Computed values

formula	space group	method	mean electronic relative permittivity	long-wavelength refractive index (mean over directions)	birefringence (extraordinary less ordinary index)
Zn2NaKF6	Fm-3m	LDA	2.352	1.534	0.000